Ga1 In1 Zn2 [Cmcm] by r2SCAN => optical dielectric constant (real part, 633 nm) -42, imaginary dielectric function ε$_{2}$(633 nm) 29
Mo6 V1 W1 [Cmmm] by r2SCAN => optical dielectric constant (real part, 633 nm) -1.3, imaginary dielectric function ε$_{2}$(633 nm) 28